DFT results

* SmBiO2Br2 in P4mm, tetragonal: r2SCAN+rVV10 sliding barrier ΔE_slide 12.01 meV/Å^2, interlayer slip barrier (harder-to-shear interface if there are two) 12.01 meV/Å^2
* InGe6Te8 in R-3, rhombohedral: r2SCAN+rVV10 sliding barrier ΔE_slide 9.93 meV/Å^2, interlayer slip barrier (harder-to-shear interface if there are two) 9.93 meV/Å^2